Simulation summary

Q: What does r²SCAN give for Li5CuAl2 in No. 166?
A: The heat of formation is -0.15 eV per atom.